Compound & Space group & System & Method & Remark & Result \\
\hline
ceria (CeO2) & Fm-3m & K on Ce's site, in the growth that favours it most, with chemical potentials relative to the elements of -1.8 eV for K and -8.97 eV for Ce & r²SCAN with HSE06 band edges & not checked against measurements & E_f(q = +1, E_F = E_VBM) 3.83 eV; E_f(q = 0, E_F = E_VBM) 4.97 eV; E_f(q = -1, E_F = E_VBM) 6.01 eV; E_f(q = -3, E_F = E_VBM) 8.36 eV; formation energy ΔE_f with the Fermi level at the center of the bandgap 2.92 eV \\
interstitial H atom near the interface of a SiO₂ layer on Si(111) & - & 2.0 Å deep in the amorphous SiO₂ measured from interface #1, number of bonds: 1 to O for charge +1 e, 1 to Si for charge -1 e & HSE & one site in one model; its rebonding leaves an atom further out short of a bond; the defect moves or rebonds away from this site & net spin magnetic moment in charge state 0 1 μB; shortest interatomic distance from the H atom to a bonded neighbor, H, charge state 0 0.745 Å; IAO charge on the hydrogen atom (q = 0) 0.00 e; Hirshfeld spin moment of the Si atom carrying the most spin, charge state 0 0.56 μB \\
bare RuAl(110) & - & ordered monolayer of the alcohol C8H18O (R-OH → RO* + ½ H2, R = octyl) & r²SCAN+rVV10 on rev-vdW-DF2 geometries & this kind of calculation missed its lab check; r2SCAN+rVV10's magnetism here may be an artefact & molecular areal density of lowest energy per molecule (candidates 3.19, 3.99 and 5.32) 3.99 molecules/nm² \\
P on Si's site with added H near the interface of nitrided SiO2 on the polar faces of 4H-SiC & - & 3.3 Å into the 4H-SiC from interface 1 (4H-SiC Si face (0001), SiO₂ nitrided) & HISS & one site in one model; not checked against measurements & binding energy with respect to atomic H (positive = exothermic binding), q = +1 → +1 0.63 eV; E_bind(H) (isolated-atom reference, exothermic positive, E_F at midgap of 4H-SiC) 0.63 eV \\
free-standing wurtzite (P6_3mc) ZnO(10-10) slab with 6 cation layers & - & 1 Ca (on Zn) per 34 Å² 2×1 cell, clean faces, dopants in the first cation layer & r²SCAN+rVV10 & not checked against measurements & solution energy (taking up rock-salt CaO and giving off wurtzite ZnO) 0.084 eV per Ca; change in vacuum-level discontinuity on dopant incorporation (surface near the dopants minus remote surface) -2.03 eV \\
single Mg adatom on bare C54-TiSi2(001) & - & prior to any reaction with the substrate & r²SCAN+rVV10 & this method missed its lab check; rests on an intact structure that is metastable against reacting with the surface; the thin slab distorts; the surface is metastable, as it has a lower form & −E_ads, relative to the free atom (positive for stable adsorption) 1.24 eV \\
the reaction SiH3* → SiH2* + H* on Si-terminated IrSi(011) (axes b < a < c) precovered with 15.3 Si per nm² & - & 1.57 nm² cell & harmonic transition-state theory on optB88-vdW//rev-vdW-DF2 & the same calculation in rev-vdW-DF2 missed its lab check on clean surfaces' barriers; the surface itself rearranges; the layer is metastable & log10 of the reverse rate constant in s⁻¹ at 300 °C, per site at unit coverages -0.6 \\
gaseous InH2I & - & name: dihydridoiodoindium & G0W0@ωB97X-D3(BJ)//ωB97X-D3(BJ) & - & binding energy of occupied level 1 counted down from the HOMO, degenerate levels counted once 9.5 eV \\
germanium (Ge) & - & Nb_{Ge} defect, q = +1, Nb relaxed into a vacancy–Nb_i-like complex, phonon–electron scattering omitted, n_def = 1 × 10^20 cm^-3 & r²SCAN + T-matrix and Boltzmann transport & this method missed its lab check on dopants that give free carriers; rough, as its electronic state depends on the k-points & mean phonon-defect scattering rate τ⁻¹ at 0.5 THz from the force-constant perturbation V_K alone 0.077 ns⁻¹; mean phonon-defect scattering rate τ⁻¹ at 1 THz from the force-constant perturbation V_K alone 1.4 ns⁻¹; mean phonon-defect scattering rate τ⁻¹ at 1.5 THz from the force-constant perturbation V_K alone 20 ns⁻¹; mean phonon-defect scattering rate τ⁻¹ at 2 THz from the force-constant perturbation V_K alone 73 ns⁻¹; mean phonon-defect scattering rate τ⁻¹ at 3 THz from the force-constant perturbation V_K alone 140 ns⁻¹; mean phonon-defect scattering rate τ⁻¹ at 4 THz from the force-constant perturbation V_K alone 190 ns⁻¹ \\
V at the coincidence-site interface joining Mo(001) to TiN(001) & - & Mo-site substitutional solute 3.1 Å off the interface plane, 1 solute per 0.79 nm², 8:9 surface-cell ratio, 45° in-plane rotation, TiN under -0.7% and -0.7% strain & r²SCAN & not checked against measurements; an idealized interface, with no sites tried inside the TiN & solute binding energy relative to a substitutional site in bulk Mo, negative if bound 0.12 eV \\
vitreous InGaZnO₄ & - & reaction In-O + H2S → In-SH + H-O of one molecule with one In-O bond, at one 2.07 Å bond picked for a low transition state and for a low product, with the attacked In bonded to 5 O, and the leaving O to 1 Zn, 2 Ga and 1 In at angles of 93°, 117° and 129° to the bond & r²SCAN+rVV10 & a learned potential made the glass & calculated HOMO–LUMO gap at Γ of the initial molecule-free cell 1.43 eV \\
GaAs (F-43m) with Hg on 3.12% of the Ga sites (6.9×10²⁰ cm⁻³) & - & periodic array of neutral dopants, at the undoped r2SCAN lattice & r²SCAN & not checked against measurements & change in the Fermi level's distance below the VBM on including SOC (rigid bands of the undoped host holding as many holes) 0.097 eV \\
amorphous ternary oxide containing indium and zinc in a mole ratio of 1 to 3 & - & O atom (bonded to 1 In and 2 Zn; 3.27 Å from the defect) at an O vacancy holding one H (charge +1; as H on metal; the missing O was bonded to 4 Zn; nearest metals Zn at 1.9 Å, Zn at 2.0 Å, Zn at 2.1 Å, Zn at 2.7 Å and Zn at 3.4 Å) & r²SCAN & not checked against measurements; a learned potential made the glass; without the cell's charged background, about 0.2 eV higher per unit of positive charge; with the core hole its sign may differ & initial-state O 1s core-level binding energy shift relative to the O average in the defect-free film -0.04 eV; O 1s binding energy shift in the initial-state approximation, relative to the same atom without the defect 0.06 eV \\
Ru₂Al₃ & I4/mmm & structure type Os₂Al₃, shear plane (110), shear direction [1-10], other σ_ij = 0 & RPBE & the same calculation in r2SCAN missed its lab check & ideal shear strength (ISS) taken as the first peak in true stress 13.2 GPa \\
amorphous mixed oxide of indium, gallium and zinc in the atomic proportions 1:1:4 & - & O atom (neighbours Ga at 1.84 Å (which has 4 O), Ga at 1.88 Å (5 O), Zn at 2.02 Å (5 O), Zn at 2.25 Å (5 O)), quenched structure 6, no defects, broadening of 1 eV, energy axis shifted so the ZnO peak matches experiment & r²SCAN with a full core hole & not checked against measurements; a learned potential made the glass & cross section at the 1st of 2 maxima in the O K-edge NEXAFS spectrum 0.95 Mb; σ_peak (O K-edge, 2nd of 2 peaks) 0.80 Mb \\
hydroxylated α-Al₂O₃(0001) surface with 15.3 bridging OH groups per nm² & - & band of the Hf-O stretch of OH bonded to Hf (mixed with the symmetric Al-O stretch of OH bonded to two Al and Hf; one mode per cell) at the reacting site after the step O-HfCl3* + H2O → O-HfCl2(OH)* + HCl (earlier: HfCl4 binds at O-H and loses Cl as HCl), 1.4 nm² surface cell & GGA-PBEsol & not checked against measurements; the product may have lower forms; less sure, as it couples to atoms that were held; rough, from few k-points & IR intensity per cell summed over both in-plane directions 2.0 km/mol \\
Al replacing Si at the NiSi₂(111)/α-quartz SiO₂(0001) coincidence interface (Si-terminated NiSi₂, O-terminated SiO₂) & - & area per solute 0.88 nm², supercell with 7:4 surface cells, rotation angle 19.1°, in-plane strains in SiO₂ of 2.4% and 2.4% & r²SCAN & this method missed its lab check; an idealized interface, with no sites tried inside the SiO2; the partner has distorted; the conductor would break within itself first; the bare oxygen-rich face may have a lower form & solute-induced change in the work of separation per solute atom in the Rice-Wang model, solute on the NiSi₂ side after fracture (negative = embrittling) 0.63 eV; ΔW_sep (solute on the NiSi₂ fracture surface) 0.11 J m⁻² \\
amorphous In-Ga-Zn oxide (In:Ga:Zn = 3:2:1) & - & Ga atom (bonded to 4 O at 1.81 to 1.88 Å), defect-free, quenched sample 3 & HSE06 on r²SCAN geometries & such values missed their lab check; a learned potential made the glass; the sign means little, as η is near 1 & ⁷¹Ga C_Q -12.7 MHz \\
IrF₆ adsorbate on Ir(100) & - & - & RPBE//rev-vdW-DF2 & the same calculation in rev-vdW-DF2 missed its lab check on binding energies & G_ads (harmonic), 10 Pa, 200 °C 0.19 eV; G_ads (harmonic), 10 Pa, 300 °C 0.44 eV; G_ads (harmonic), 10 Pa, 400 °C 0.68 eV \\
H_i defect in amorphous In-Ga-Zn oxide, cation ratio In:Ga:Zn = 1:3:6 & - & averaged over 7 sites with the hydroxyl O coordinated by 1 Ga and 1 Zn & HSE & a learned potential made the glass; not checked against measurements & lowest single-hop barrier for proton transfer to another O, charge +1 0.84 eV \\
amorphous ternary oxide containing gallium and zinc in a mole ratio of 2 to 1 & - & Zn atom (bonded to 4 O; 2.46 Å from the defect) at interstitial H (charge +1; as a hydroxyl; nearest metals Ga at 2.4 Å, Zn at 2.5 Å, Ga at 2.5 Å, Ga at 2.6 Å and Zn at 3.3 Å) & r²SCAN & not checked against measurements; a learned potential made the glass; without the cell's charged background, about 0.2 eV higher per unit of positive charge; with the core hole its sign may differ & initial-state Zn 1s core-level binding energy shift relative to the Zn average in the defect-free film 0.32 eV; Zn 1s binding energy shift in the initial-state approximation, relative to the same atom without the defect 0.40 eV \\
aqueous H₂O₂/NH₃ oxidation of the edge SiHF-Si bond on an H-terminated Si10 cage representing Si(100) & - & +3 explicit H2O, [preassociated etchant] = 1 M, stepwise oxidation & ωB97M-V/C-PCM//B3LYP-D4 & this method missed its lab check & maximum Gibbs energy rise from the reactants or any minimum to a later transition state at 25 °C 30.4 kJ mol⁻¹; base-10 logarithm of the per-bond Eyring rate in s⁻¹ at 25 °C and a pre-associated etchant concentration of 1 mol L⁻¹ 7.5 \\
free-standing 6-cation-layer (0001) slab of hexagonal P-3m1 La₂O₃ & - & p(2×2), bare surfaces, 1 Lu_La per 53 Å² cell in the top cation layer, hkl on a = 3.9, b = 3.9, c = 6.1 Å & r²SCAN+rVV10 & not checked against measurements; the k-mesh can miss a band edge; 4f levels left out & ionization potential (IP) at the face nearest the dopants 5.44 eV; ionization potential on the side away from the dopants 5.63 eV; depth of the conduction band minimum below the vacuum level of the face near the dopants 1.28 eV; χ (surface far from the dopants) 1.47 eV; calculated energy band gap (counting any surface states) 4.16 eV \\
SiH3SiH2SiH2 adsorbed on Co/Si-terminated CoSi(100) precovered with 1.9 (Cp) per nm² & - & 1.56 nm² cell & rev-vdW-DF2 & this method missed its lab check on clean surfaces; an adsorbate has partly split & formation energy with SiH₄(g) and H₂(g) as reference states -3.12 eV \\